| Formula | Space group | Case | Method | Remark | Result | experiment |
|---|---|---|---|---|---|---|
| Cs2SrF4 | I4/mmm | compare: mixture | PBE | - | volume in PBE 24.95 Å³ per atom; formation energy in PBE -3.184 eV per atom | - |
| AgCN (silver(I) cyanide) | R3m, No. 160 | - | r2SCAN+rVV10 | - | net magnetic moment 0.0 μB/atom | - |
| SmSn4Sb3Te2 | R-3m, No. 166 | - | r²SCAN | - | density 6.56 g/cm³; energy above competing phases 69 meV/atom; states at Fermi level 0.44 per eV per atom | - |
| UCoGe | Pnma, No. 62 | - | r²SCAN | - | volume 18 Å³/atom | - |
| manganese aluminum oxide spinel | - | - | r²SCAN | - | density 4.17 g/cm³; energy above competing phases -27 meV/atom; cohesive energy 6.04 eV/atom | density 4.078 g/cm³ (galaxite, spinel, 298 K, X-ray diffraction) |
| RaSrTh2O6 | R3 | - | r²SCAN | - | formation energy -3.6 eV/atom | - |
| BaNi5As3 | Cmcm | - | r²SCAN | - | net magnetic moment 0.0 μB/atom | - |
| CsCl-type YIr | - | - | r²SCAN | - | largest atomic moment 0.22 μB; magnetisation 0.00 T; size of the spin polarisation at Fermi level 0.0 %; lead of parallel spins over the best other order -3 meV per magnetic atom | - |
| ThFeNi2Pt2 | Cmmm, No. 65 | - | PBE | - | formation energy -0.6 eV/atom | - |
| CrReO4F2 | P1, No. 1 | - | r2SCAN+U | - | largest atomic moment 2.32 μB; magnetisation 0.00 T; lead of parallel spins over the best other order -13.4 meV per magnetic atom | - |
| CsRbTe2 | P4/mmm | - | HSE06 | - | computed band gap 0.7 eV | - |
| LiBaAs | P-6m2, No. 187 | - | HSEsol | - | computed band gap 1.1 eV | - |
| YBr3 (yttrium(III) bromide) | P63/mmc, No. 194 | - | r2SCAN+D4 | - | net magnetic moment 0.0 μB/atom | - |
| NaGeB3 | Pm, No. 6 | - | r²SCAN | - | electronic permittivity by r2SCAN 7.30 | - |
| Sc2IrPd | Fm-3m | - | PBE | - | net magnetic moment 0.0 μB/atom | - |
| TlFe2Se2 | Cmcm, No. 63 | - | r²SCAN | the magnetic order is undecided | net magnetic moment 0.0 μB/atom | - |
| La3Pt2Si6 | P-4m2, No. 115 | - | r²SCAN | - | formation energy -0.9 eV/atom | - |
| La2O2(CN2) | P-3m1 | - | PBE | - | volume 17 Å³/atom | - |
| AgPbF6 | P42/m | - | HSE06 | - | computed least direct gap 2.14 eV | - |
| defect chalcopyrite CdAl2Se4 | I-4 | - | HSEsol | - | formation energy -0.9 eV/atom | - |
| KNiO2 | P21/c, No. 14 | - | r2SCAN+U | - | density 4.61 g/cm³ | - |
| YIn3Cl6 | P21/c | - | r2SCAN+rVV10 | - | net magnetic moment 0.0 μB/atom | - |
| Sr2FeO3Br | P4/nmm, No. 129 | - | r2SCAN+rVV10 | - | largest atomic moment 3.62 μB; magnetisation 0.00 T; lead of parallel spins over the best other order -248 meV per magnetic atom | - |
| B7O9F3 | R3, No. 146 | - | PBE | - | volume 28 Å³/atom | - |